DFT results

Task: estimate the r2SCAN+rVV10 result for C15H13Cl3EuN3O in P-1, #2.
Answer: 3p orbital population per Cl atom (occupied states) 5.5 and occupied Cl 3p band center relative to the valence band maximum -1.20 eV